## Sr2Hf3O8 (space group C2/m)
r2SCAN+rVV10 results
Debye sound velocity: 2.96 km s⁻¹
longitudinal sound velocity along the fastest direction: 5.83 km s⁻¹
speed of the slowest acoustic mode in its slowest direction: 1.98 km s⁻¹
characteristic acoustic impedance of the polycrystalline material: 36.9 MRayl
Cahill minimum thermal conductivity κ_min at 300 K: 0.87 W/(m·K)

## PbBaOTe (space group C2/m)
r2SCAN+rVV10 results
volume per atom: 32.5 A^3/atom

## Ba2Cu2HfS5 (space group C2/m)
DFT (r2SCAN) results
volume per atom: 22.2 A^3/atom

## ScZrMnNi3 (space group R3m)
DFT (r2SCAN) results
mass per unit volume: 7.13 g/cm^3
energy relative to the most stable decomposition products: 17 meV atom⁻¹
cohesive energy E_c: 4.88 eV/atom
density of states at the Fermi level: 0.77 per eV per atom

## SmLiS2 (0001) (space group R-3m)
DFT (r2SCAN) results
γ_surf: 0.34 J m⁻²

## UNaCl6 (space group C2/m)
r2SCAN+rVV10 results
volume per atom: 28.4 A^3/atom

## Rh2ScSb (110) (space group Fm-3m)
DFT (r2SCAN) results
work function Φ: 3.86 eV

## orthorhombic calcium manganite
r2SCAN+U results
shear modulus G: 114 GPa
elastic modulus: 287 GPa

## PdNi3Si4 (space group P2_1/m)
DFT (r2SCAN) results
mass per unit volume: 6.48 g/cm^3
energy relative to the most stable decomposition products: 32 meV atom⁻¹
cohesive energy E_c: 5.05 eV/atom
density of states at the Fermi level: 0.27 per eV per atom

## Cu3BaSb2 (space group C2/m)
DFT (r2SCAN) results
net magnetization: 0.00 μB per atom

## Ta3Ge2 (space group P4/mbm)
DFT (r2SCAN) results
formation energy from the elements: -0.33 eV/atom

## Pd3Hf (111) (space group Pm-3m), sites: 2
the study of adsorption in the RPA (on RPBE's orbitals and structures) results
RPA energy of atop CO relative to its most stable non-atop site: 0.14 eV

## Li2Ag6Al (space group P42/mnm), (110) surface
DFT (r2SCAN) results
work function Φ: 3.82 eV

## BiPd2O4 (space group P-1), (001) surface
DFT (r2SCAN) results
work function Φ: 4.42 eV

## ordered Ge0.5Si0.5O2 (space group I-4)
DFT (r2SCAN) results
elongation of the Wulff shape: 1.34
equilibrium crystal shape (ECS) flatness: 1
Wulff-shape surface energy Σγ_hkl A_hkl/ΣA_hkl: 1.35 J m⁻²
formation energy of a 5 nm nanoparticle: -2.201 eV/atom

## InZn2AgS4 (space group I-42m), Va_{Zn} (q = 0)
DFT (r2SCAN) results
change in net magnetic moment per vacancy: 0.00 Bohr magnetons